Calculated properties

Within WC, V2TaAsS6 (Cm) (remark: doubtful: it includes the strain energy of another functional's geometry) is found to have an enthalpy of formation of -0.92 eV per atom. Li₁₆Ta₂N₈O (#148) ((0001) plane strained biaxially by -1.5%) was studied in PBE, where its lattice parameter a equals 5.890 Å, its c-axis lattice parameter equals 25.83 Å, its mass per unit volume equals 3.857 g cm⁻³, its mean nearest-neighbour distance equals 2.000 Å, its minimum first-shell distance around O equals 2.010 Å and its maximum first-shell O–neighbour separation r_max equals 2.015 Å. InGaTe2 (P-6m2) was studied in PBE+D3(BJ) (remark: doubtful: the gap is so narrow that the bands may be crossed or inverted), where its theoretical E_gap equals 0.14 eV. Si5CGe4 (Imm2) was studied in LDA, where its enthalpy of formation equals 0.15 eV per atom. Cd3BeS3Se (P3m1) was studied in PBE, where its electron band mass equals 0.14 m_e. Within HSE06@PBE, Ge₂SiN₄ (#9) ((100) plane strained biaxially by -1.5%) is found to have a theoretical E_gap of 4.19 eV. CsPbBr2I (P4/mmm) (-0.8% uniaxial strain along [110]) was studied in PBEsol, where its lattice parameter a equals 5.873 Å, its c-axis lattice parameter equals 6.284 Å, its mass per unit volume equals 4.801 g cm⁻³, its mean nearest-neighbour distance equals 3.216 Å, its minimum first-shell distance around I equals 3.142 Å and its maximum first-shell I–neighbour separation r_max equals 3.142 Å. A two-dimensional crystal of SnSe (tin selenide) (+1.5% equibiaxial in-plane strain) was studied in PBE, where its theoretical E_gap equals 1.06 eV.